Simulation summary

Calculations on ZnO (hexagonal, P63mc) with 6.25% Mo occupancy on the Zn site (2.6×10²¹ cm⁻³) (neutral dopants in a periodic supercell, undoped r2SCAN lattice parameters, without SOC) with r2SCAN (remark: the same calculation in HSE06 missed its lab check) yield a calculated energy gap change due to doping, between the band edges of host character of -0.020 eV.
Calculations on β-Ga2O3 (C2/m) with In on 1.67% of the Ga sites (6.3×10²⁰ cm⁻³) (periodic array of neutral dopants, site beside 6 O, at the undoped r2SCAN lattice, no spin-orbit coupling) with TASK on r2SCAN geometries (remark: the same calculation in HSE06 missed its lab check) yield a calculated energy gap change due to doping, between the band edges of host character of 0.009 eV.
Calculations on Tl-doped SiGe (F-43m, 7.3×10²⁰ cm⁻³, 3.12% of Si sites substituted) (ordered alloy, periodic dopants in charge state q = 0, undoped lattice parameters from r2SCAN, w/o SOC) with TASK on r2SCAN geometries (remark: the same calculation in HSE06 missed its lab check) yield a calculated energy gap change due to doping, between the band edges of host character of -0.170 eV.
Calculations on In2O3:Sc (Ia-3, [Sc] = 9.5×10²⁰ cm⁻³, 3.12% of In sites) (periodically repeated neutral dopants, site with 6 O neighbors and point symmetry 2, r2SCAN lattice constants of the pristine host, no SOC) with r2SCAN (remark: the same calculation in HSE06 missed its lab check; another form is close in energy, and other methods may prefer it) yield a calculated energy gap change due to doping, between the band edges of host character of 0.096 eV.
With LAK on r2SCAN geometries, we obtain for antimony-doped Si3Ge (P-4m2) with [Sb_Ge] = 1.5×10²¹ cm⁻³ (12.5% of that sublattice) (ordered alloy, periodic dopants in charge state q = 0, undoped lattice parameters from r2SCAN, w/o SOC) (remark: the same calculation in HSE06 missed its lab check) a calculated energy gap change due to doping, between the band edges of host character of -0.133 eV.
Calculations on tetragonal SnO2 (P42/mnm) with 6.25% of the Sn atoms replaced by Hf (1.7×10²¹ cm⁻³) (neutral dopants in a periodic supercell, undoped r2SCAN lattice parameters, without SOC) with LAK on r2SCAN geometries (remark: the same calculation in HSE06 missed its lab check) yield a calculated energy gap change due to doping, between the band edges of host character of 0.225 eV.
Calculations on the 3C polytype of SiC (F-43m) with tellurium substituting for 3.12% of the carbon at a dopant density of 1.5×10²¹ cm⁻³ (neutral dopants in a periodic supercell, undoped r2SCAN lattice parameters, without SOC) with r2SCAN (remark: the same calculation in HSE06 missed its lab check) yield a calculated energy gap change due to doping, between the band edges of host character of -0.267 eV.
With LAK on r2SCAN geometries, we obtain for the 3C polytype of SiC (F-43m) with germanium substituting for 6.25% of the silicon at a dopant density of 3.0×10²¹ cm⁻³ (neutral dopants in a periodic supercell, undoped r2SCAN lattice parameters, without SOC) (remark: the same calculation in HSE06 missed its lab check) a calculated energy gap change due to doping, between the band edges of host character of 0.020 eV.
Calculations on heavily nitrogen-doped silicon (Fd-3m, 3.12% of sites substituted, 1.5×10²¹ cm⁻³) (regular array of uncharged dopant atoms, r2SCAN-optimized cell of the undoped host, site point group 3m, spin-orbit effects omitted) with LAK on r2SCAN geometries (remark: not checked against measurements; another form is close in energy, and other methods may prefer it; other states lie between the host-like edges) yield a calculated energy gap change due to doping, between the band edges of host character of 0.030 eV.
With HSE06 on r2SCAN geometries, we obtain for InGaZnO4 (R3m) containing 1.4×10²¹ cm⁻³ of Zr_Ga defects (11.1% of Ga sites) (periodically doped crystal, Ga and Zn segregated by layer, neutral dopants, cell held at the pristine r2SCAN size and shape, no spin-orbit interaction) (remark: this method missed its lab check) a calculated energy gap change due to doping, between the band edges of host character of -0.028 eV.
Calculations on ZnO:F (P6₃mc) with [F] = 5.9×10²⁰ cm⁻³ (1.39% of O sites) (neutral dopants in a periodic supercell, undoped r2SCAN lattice parameters, without SOC) with LAK on r2SCAN geometries (remark: the same calculation in HSE06 missed its lab check) yield a calculated energy gap change due to doping, between the band edges of host character of -0.026 eV.
With r2SCAN, we obtain for InGaZnO4 (R3m) with Mg on 6.25% of the Zn sites (7.7×10²⁰ cm⁻³) (crystal with Ga and Zn in separate layers, periodic array of neutral dopants, at the undoped r2SCAN lattice, no spin-orbit coupling) (remark: the same calculation in HSE06 missed its lab check) a calculated energy gap change due to doping, between the band edges of host character of 0.057 eV.
Calculations on GaN (P63mc) with Be on 2.78% of the Ga sites (1.2×10²¹ cm⁻³) (periodic array of neutral dopants, at the undoped r2SCAN lattice, no spin-orbit coupling) with r2SCAN (remark: the same calculation in HSE06 missed its lab check) yield a calculated energy gap change due to doping, between the band edges of host character of 0.012 eV.
Calculations on B-doped 4H-SiC (P6₃mc, 0.781% of Si sites substituted, 3.8×10²⁰ cm⁻³) (uncharged dopants in a regular array, each on a hexagonal site next to 4 carbon atoms, r2SCAN lattice as before doping, 3m symmetry at the dopant, SOC ignored) with LAK on r2SCAN geometries (remark: the same calculation in HSE06 missed its lab check; another form is close in energy, and other methods may prefer it) yield a calculated energy gap change due to doping, between the band edges of host character of -0.059 eV.
With LAK on r2SCAN geometries, we obtain for Ge:Al (Fd-3m, [Al] = 3.4×10²⁰ cm⁻³, 0.781% of Ge sites) (periodic neutral impurities, r2SCAN lattice of the undoped host, spin-orbit coupling neglected, conduction band minimum taken at the L point) (remark: the same calculation in HSE06 missed its lab check) a calculated energy gap change due to doping, between the band edges of host character of -0.017 eV.
Calculations on InGaZnO4 (R3m) containing 1.4×10²¹ cm⁻³ of Zr_In defects (11.1% of In sites) (periodically doped crystal, Ga and Zn segregated by layer, neutral dopants, cell held at the pristine r2SCAN size and shape, no spin-orbit interaction) with r2SCAN (remark: the same calculation in HSE06 missed its lab check) yield a calculated energy gap change due to doping, between the band edges of host character of 0.076 eV.